DFT results

Q: What does RPBE ΔSCF on r2SCAN+rVV10 geometries give for a surface Mo atom (bonded to O and 10 Mo, and to O of the adsorbate; 1.1 Å below the adsorbate-free surface's top heavy atom) beside the adsorbed product of the step MeOH → OMe* + H* (MeOH dissociates at a bond to H) on Mo(110), with half a layer of O in threefold hollows (2×1) (coverage 0.89 per nm²) (remark: the product may have lower forms)?
A: The Fermi-referenced Mo 3d5/2 XPS binding energy calibrated to a single measured peak is 228.20 eV and the Mo 3d5/2 chemical shift referenced to the substrate's own Mo 3d5/2 line is 0.30 eV.